Crystal & System & Functional & Remark & Periodicity along the metal-oxygen chain axis [Å] & Repeat distance along the halogen-bridged axis [Å] & Distance between the top and bottom atomic planes [Å] & M–M bond alternation across the halogen bridges, long minus short [Å] & 2D polarization (in-plane) [pC/m] & Effective charge per metal atom averaged over the polar displacement [e] \\
\hline
NbOI$_{2}$ monolayer (NbOI$_{2}$ structure type) & biaxial strain: +1%, starting geometry for relaxation: polar & r2SCAN & not checked against measurements & 3.955 & 7.625 & 4.56 & 1.290 & 162 & 9.0 \\